DFT results

Compound, Space group, Method, Remark, Formation energy [eV/atom], measured
Pd9AlIn2, Immm, vdW-DF-cx, doubtful: it includes the strain energy of another functional's geometry, -0.49, -
NiPS, P3m1, MS2, doubtful: it includes the strain energy of another functional's geometry, -0.13, -
Pt6Al2B, Fm-3m, PET-MAD-S 1.6 (machine-learned potential), -, -0.62, -
RhPdAs, P4/nmm, r2SCAN, -, -0.50, -
Mn4Zn3GaGe4, Amm2, PET-OMat-S (machine-learned potential), -, -0.09, -
NiSn2, Fm-3m, HSE06, -, -0.19, -
Cd3Hg3S4Te2, P3m1, PET-OMat-S (machine-learned potential), -, -0.34, -
Cd3ZnHgSe3Te2, Cm, LDA, doubtful: it includes the strain energy of another functional's geometry, -0.40, -
InB4NAs4, R3m, PBEsol, -, -0.06, -
ScTaO4, P21/c, HSE06, doubtful: it includes the strain energy of another functional's geometry, -3.32, -
TiO, P-6m2, vdW-DF2, -, -2.71, TiO (phase not stated): formation enthalpy = -518.4 kJ/mol (298 K)
TiTa2Mn, P4/mmm, RPA@r2SCAN, -, -0.05, -
TiSnSe2Te2, C2/m, MS0, -, -0.56, -
ScLa2Al2, Cmmm, r2SCAN+SOC, doubtful: it includes the strain energy of another functional's geometry, -0.24, -
In5Ga2As3Sb4, R3m, AM05, -, -0.14, -
Ba4SbI5, C2/m, r2SCAN, -, -2.03, -